Calculated properties

According to PBEsol, a (11-20)-oriented InAl₂As₃ surface [P3m1, #156] (4.1 Å thin film) has a surface energy of 0.57 J/m².
According to PBEsol, a (11-20)-oriented CoPtNi surface [P3m1, #156] (3.9 Å thin film) has a surface energy of 2.42 J/m².